compound & system & method & remark & diffusion barrier of the Mg_CuV_Cu pair along [-101] [eV] & diffusion barrier of the Mg_CuV_Cu pair along [1-21] [eV] \\
\hline
diffusion of Mg along the coincidence interface between Cu(111) and N-terminated TiN(111) & near-coincidence 4:3 cell, rotated through 30°, TiN layer under -2.4% and -2.4% in-plane strain & RPBE & the same calculation in r2SCAN missed its lab check; an idealized interface & 0.82 & 0.82 \\